NiSb2 in Pnnm; r²SCAN; magnetic moment: 0.00 μ_B/atom